Computed values

In_1 on Al(100) by r2SCAN+rVV10 => nearest-neighbor Al distance at the lowest-energy site 2.97 angstrom, vertical distance above the outermost atom of the clean surface, at the minimum-energy site 2.19 angstrom, adatom local spin magnetic moment, magnitude, by Hirshfeld analysis at the energetically most favorable site 0.00 Bohr magnetons